Simulation summary

With r2SCAN+D4, we obtain for CdCl$_2$·2H$_2$O (C2/m, monoclinic) a net moment of 0.00 μB/atom. With r2SCAN+rVV10, we obtain for Sn$_2$OBr$_2$ (C2/m, monoclinic) a net moment of 0.00 μB/atom. Calculations on Li$_2$(NH$_2$)Br (Pm, monoclinic) with HSE06+D3 yield a net moment of 0.00 μB/atom. Calculations on LaCoBeSi$_2$ (I4mm, tetragonal) with r²SCAN yield a net moment of 0.00 μB/atom. Calculations on rock-salt ZrC (Fm$\bar{3}$m, cubic) with r²SCAN yield a net moment of 0.00 μB/atom. Calculations on NaGaI$_4$ (Pmn2$_1$, orthorhombic) with r2SCAN+rVV10 yield a net moment of 0.00 μB/atom. Calculations on tetragonal BaCN$_2$ with r²SCAN yield a net moment of 0.00 μB/atom. With r²SCAN, we obtain for SrIrB (P$\bar{6}$m2, hexagonal) a net moment of 0.00 μB/atom.